Computed values

- bare Mo(110) versus amorphous SiO2 with 4.1 OH per nm², initial uptake of MoCl5 after the inhibitor tris(dimethylamino)(methyl)silane (100 Pa; a full layer wherever it stays), precursor at 10 Pa: transition-state theory on rev-vdW-DF2//r2SCAN+rVV10 (no better than guessing on published processes) (remark: this method missed its lab check on sticking probabilities; first steps on ideal surfaces, not a film's selectivity; one patch of a glass that a learned potential made; the slab has a lower form; this approach missed its lab check on selectivity; uptake on Mo(110) may be too high; uptake on SiO2 is rough) log10 of the uptake rate on Mo(110) over that on SiO2 (250 °C) 5.0